DFT results

- SiO<sub>2</sub> on polar 4H-SiC surfaces, C atom (bonded to 1 C at 1.38 Å and 2 Si at 1.84 to 1.87 Å; bonded to the added C; 3.3 Å into the 4H-SiC from the interface at the C face (000-1) of 4H-SiC) at interstitial C (charge 0; 2.4 Å into the 4H-SiC from the interface at the C face (000-1) of 4H-SiC) in a stack: r2SCAN ΔSCF on HSE06 geometries (remark: atoms' shifts narrowly missed their lab check; one small model of the interface) C 1s BE shift (reference: mean peak position inside defect-free 4H-SiC) 0.39 eV
- amorphous SiO<sub>2</sub> surface at a coverage of 4.1 Si-CH<sub>3</sub> groups per nm², C atom (in C2H4O; bonded to H, O and C, and to C of the surface) of reacted MeCHO (turned into C3H7O (with CH3 from the slab, on Si)), coverage 0.69 per nm²: PBEsol ΔSCF on r2SCAN+rVV10 geometries (remark: not checked against measurements; one small patch, and a learned potential made the glass; other products may be lower) core-level C 1s binding-energy shift (relative to C bonded to H, O and C in gaseous MeCHO) -2.79 eV
- clean (110) surface of molybdenum, C atom (in C8H10O2Ru; bonded to O and Ru, and to 3 Mo of the surface; one of 2 alike) of the adsorbed product of the step Ru(dmbd)(CO)3 → Ru(dmbd)(CO)2* + CO* (dmbd = 2,3-dimethylbutadiene), coverage 0.89 per nm²: RPBE ΔSCF on r2SCAN+rVV10 geometries (remark: not checked against measurements; the product may have lower forms) C 1s core-level shift (work function of the adsorbate-free surface added) with respect to C bound to O and Ru in gaseous Ru(dmbd)(CO)<sub>3</sub> -3.64 eV
- Ir(111)-(2×2) with 0.25 ML of O in fcc sites, C atom (bonded to 3 H and C; 3.7 Å above the adsorbate-free surface's top heavy atom) of intact adsorbed Ru(EtCp)2, coverage 0.98 per nm²: r2SCAN ΔSCF on r2SCAN+rVV10 geometries (remark: not checked against measurements; partly dissociated, with a bond stretched by over 18%; the hole is probably overscreened in this small cell) core-level C 1s binding-energy shift (relative to C bonded to 3 H and C in gaseous Ru(EtCp)2, after adding the adsorbate-free surface's work function) 0.79 eV, final-state (screening) part of the C 1s shift (relative to C bonded to 3 H and C in gaseous Ru(EtCp)2, after adding the adsorbate-free surface's work function) -1.02 eV
- amorphous HfO<sub>2</sub> with a surface OH density of 6.7 nm⁻², C atom (in C3H7Cl2Si; bonded to 2 H, C and Si) of reacted Si(nPr)Cl3 (split into C3H7Cl2Si (on O) and Cl (on Hf)), coverage 0.84 per nm²: r2SCAN ΔSCF on r2SCAN+rVV10 geometries (remark: not checked against measurements; one small patch, and a learned potential made the glass; other products may be lower) core-level C 1s binding-energy shift (relative to C bonded to 2 H, C and Si in gaseous Si(nPr)Cl3) -1.72 eV, initial-state part of the C 1s shift (relative to C bonded to 2 H, C and Si in gaseous Si(nPr)Cl3) -0.90 eV, final-state (screening) part of the C 1s shift (relative to C bonded to 2 H, C and Si in gaseous Si(nPr)Cl3) -0.82 eV
- Ru(0001), with a full layer of H in fcc hollows, C atom (in C2H2F3O2; bonded to H, 2 O and C) of reacted CF3COOH (turned into C2H2F3O2 (with H from the slab, on Ru)), coverage 0.99 per nm²: RPBE ΔSCF on r2SCAN+rVV10 geometries (remark: not checked against measurements; other products may be lower) C 1s CLS (reference: C bonded to 2 O and C in CF<sub>3</sub>COOH gas, adsorbate-free surface WF added) -3.30 eV
- amorphous Al2O3 with 7.2 F per nm², C atom (bonded to 2 C and N) of intact adsorbed aniline, coverage 0.90 per nm²: PBEsol ΔSCF on r2SCAN+rVV10 geometries (remark: not checked against measurements; one small patch, and a learned potential made the glass; the surface is metastable, as it has a lower form; a bond of the surface opens) C 1s core-electron binding energy shift (ΔCEBE) relative to C bonded to N and 2 C in an isolated aniline molecule 0.86 eV
- Si(100)-(2×1) with the dangling bond of every dimer atom saturated by one H, C atom (in C2H6N; bonded to 3 H and N; one of 2 alike) of the adsorbed product of the step Si-H* + HfCp(NMe2)3 → Si-NMe2* + HfH(C5H5)(NMe2)2, coverage 0.85 per nm²: r2SCAN ΔSCF on r2SCAN+rVV10 geometries (remark: not checked against measurements; the product may have lower forms) C 1s core-level shift (CLS) from the C site with 3 H and one N as bonded neighbors in gas-phase Hf(C5H5)(NMe2)3 -0.62 eV, C 1s XPS binding energy shift due to initial-state effects, relative to C attached to 3 H and N in HfCp(NMe2)3 precursor vapor 0.70 eV, relaxation contribution to the C 1s XPS chemical shift relative to carbon bonded to 3 H and one N in gas-phase tris(dimethylamido)cyclopentadienylhafnium -1.32 eV
- bare RuAl(110), C atom (in C2H5N; bonded to 2 H and N, and to Ru of the surface) of reacted Ta(NMe2)5 (split into C8H24N4Ta (on Al and Ru), C2H5N (on Al and Ru) and H (on Ru)), coverage 1.00 per nm²: RPBE ΔSCF on r2SCAN+rVV10 geometries (remark: not checked against measurements; other products may be lower) ΔBE(C 1s) vs. C bonded to 3 H and N in Ta(NMe2)5(g), after adding the work function Φ of the adsorbate-free surface -1.08 eV
- clean (110) surface of tungsten, C atom (in C10H10Hf; bonded to H, 2 C and Hf; one of 7 alike) of reacted HfCp2Me2 (split into C10H10Hf (on W) and 2 × CH3 (on W)), coverage 0.88 per nm²: RPBE ΔSCF on r2SCAN+rVV10 geometries (remark: not checked against measurements; other products may be lower) core-level C 1s binding-energy shift (relative to C bonded to H, 2 C and Hf in gaseous HfCp2Me2, after adding the adsorbate-free surface's work function) -0.75 eV
- 4H-SiC [P63mc], C on Si's site, 4H polytype, charge 0, on the Si site with 4 C at 1.88 to 1.89 Å, atom: C with 4 C at 1.67 to 1.68 Å, part of the defect: PBEsol ΔSCF on r2SCAN geometries (remark: such values missed their lab check) C 1s XPS chemical shift vs. the mean of all carbon sites in the defect-free crystal 3.25 eV
- (0001) surface of β-Si<sub>3</sub>N<sub>4</sub> with NH<sub>2</sub> and NH coverages of 6.0 and 6.0 nm⁻², C atom (in C4H15HfN4; bonded to 3 H and N; one of 4 alike) of the adsorbed product of the step N-Hf(NMe2)3* + N2H4 → N-Hf(NMe2)2(NHNH2)* + HNMe2 (earlier: Hf(NMe2)4 binds at N-H and loses NMe2 as HNMe2), coverage 0.67 per nm²: PBEsol ΔSCF on r2SCAN+rVV10 geometries (remark: not checked against measurements; the product may have lower forms) C 1s BE shift from C attached to 3 H and one N in TDMAHf vapor -1.74 eV
- bare Al(111), C atom (in C8H10O2Ru; bonded to O and Ru; one of 2 alike) of the adsorbed product of the step Ru(dmbd)(CO)3 → Ru(dmbd)(CO)2* + CO* (dmbd = 2,3-dimethylbutadiene), coverage 0.91 per nm²: PBEsol ΔSCF on r2SCAN+rVV10 geometries (remark: not checked against measurements; the product may have lower forms) C 1s core-level shift (work function of the adsorbate-free surface added) with respect to C bound to O and Ru in gaseous Ru(dmbd)(CO)<sub>3</sub> -2.26 eV
- clean (111) surface of rhodium, C atom (in C10H10Co2O4; bonded to O and Co, and to Rh of the surface) of reacted dicobalt hexacarbonyl tert-butylacetylene (split into C10H10Co2O4 (on Rh) and 2 × CO (on Rh)), coverage 1.01 per nm²: PBEsol ΔSCF on r2SCAN+rVV10 geometries (remark: not checked against measurements; other products may be lower) core-level C 1s binding-energy shift (relative to C bonded to O and Co in gaseous CCTBA, after adding the adsorbate-free surface's work function) -2.56 eV